Computed values

RuNi3Sr2Ge4 [C222, orthorhombic]; MACE-MPA-0 (machine-learned potential); GH 36.42 GPa; Hill Young's modulus EH 91.76 GPa; highest Γ-point phonon frequency of the simulation cell 229.6 1/cm; ν_VRH 0.260; polycrystalline longitudinal sound velocity 4.120 km s⁻¹; polycrystalline transverse sound velocity 2.346 km s⁻¹
ordered Cu3VS2Te0.5Se1.5 [Cm, monoclinic]; PET-MAD-S 1.6 (machine-learned potential); GH 23.66 GPa; Hill Young's modulus EH 59.93 GPa; highest Γ-point phonon frequency of the simulation cell 431.2 1/cm; enthalpy of mixing ΔH_mix from the Cmm2 end members Cu3VS2Te2 and Cu3VS2Se2 -0.130 meV/atom; ν_VRH 0.267; polycrystalline longitudinal sound velocity 3.947 km s⁻¹
Cd3Zn3S4Se2 [P1, triclinic]; Stillinger-Weber (force field); GH 35.84 GPa; Hill Young's modulus EH 91.88 GPa; highest Γ-point phonon frequency of the simulation cell 429.8 1/cm; ν_VRH 0.282; polycrystalline longitudinal sound velocity 4.911 km s⁻¹; polycrystalline transverse sound velocity 2.707 km s⁻¹
Ga2Nb4BC [P-31m, trigonal]; SevenNet-l3i5 (machine-learned potential); GH 63.55 GPa; Hill Young's modulus EH 169.6 GPa; highest Γ-point phonon frequency of the simulation cell 622.5 1/cm; enthalpy of mixing ΔH_mix from the P63/mmc end members Nb2GaC and Nb2GaB -4.119 meV/atom; ν_VRH 0.334; polycrystalline longitudinal sound velocity 5.891 km s⁻¹
ordered Cs0.25Rb0.75Hg [P1, triclinic]; PET-MAD-S 1.6 (machine-learned potential); GH 4.95 GPa; Hill Young's modulus EH 12.54 GPa; highest Γ-point phonon frequency of the simulation cell 75.94 1/cm; ν_VRH 0.265; polycrystalline longitudinal sound velocity 1.638 km s⁻¹; polycrystalline transverse sound velocity 0.926 km s⁻¹
AlAgMg2S4 [I-42m, tetragonal]; MACE-MPA-0 (machine-learned potential); GH 18.40 GPa; Hill Young's modulus EH 49.96 GPa; c11 74.91 GPa; c12 53.46 GPa; c13 50.97 GPa; c33 66.56 GPa
Zn2Ni5As [I4/mmm, tetragonal]; PET-OMat-S (machine-learned potential); GH 60.17 GPa; Hill Young's modulus EH 160.6 GPa; c11 218.6 GPa; c12 123.1 GPa; c13 140.4 GPa; c33 214.1 GPa
Au8Ti [I4/mmm, tetragonal]; PET-OMat-S (machine-learned potential); GH 17.32 GPa; Hill Young's modulus EH 49.79 GPa; c11 149.2 GPa; c12 117.0 GPa; c13 127.1 GPa; c33 145.4 GPa
NbHf4C2N3 [Cm, monoclinic]; PET-MAD-S 1.6 (machine-learned potential); GH 144.2 GPa; Hill Young's modulus EH 353.1 GPa; ν_VRH 0.225; polycrystalline longitudinal sound velocity 5.752 km s⁻¹; polycrystalline transverse sound velocity 3.427 km s⁻¹; elastic Debye temperature θD 496.0 K
Ag2TlAsS4 [I222]; PET-MAD-S 1.6 (machine-learned potential); GH 12.16 GPa; Hill Young's modulus EH 32.24 GPa; ν_VRH 0.326; polycrystalline longitudinal sound velocity 2.953 km s⁻¹; polycrystalline transverse sound velocity 1.501 km s⁻¹; elastic Debye temperature θD 173.7 K
GaRaAs [P3m1, trigonal]; PET-MAD-S 1.6 (machine-learned potential); GH 12.56 GPa; Hill Young's modulus EH 34.04 GPa; c11 52.43 GPa; c12 24.85 GPa; c13 37.06 GPa; c33 52.99 GPa
SnAg2CaS4 [I-42m, tetragonal]; PBEsol; GH 8.88 GPa; Hill Young's modulus EH 25.21 GPa; c11 70.06 GPa; c12 63.67 GPa; c13 48.49 GPa